First-principles data

When Ba3Sn2O5S2 [I2_13, no. 199] is calculated with r²SCAN+rVV10, the magnetic moment is 0.00 μB per atom.
We ran r²SCAN on HfPtGe [Pnma, no. 62] and found that its heat of formation is -0.96 eV per atom.
When Ba2La4Mg3HfTa2O18 [P21/c] is calculated with r²SCAN, the shear modulus is 81 GPa and the Young's modulus (Y) is 206 GPa.
When the (10-14) surface of 9R-BaMnO3 [R-3m] is calculated with r²SCAN+U, the surface energy per unit area is 1.08 J m⁻².